Calculated properties

r²SCAN predicts that the (010) surface of La3Pt3Ge in P-1 (10.9 Å film) has a surface energy of 0.78 J/m2.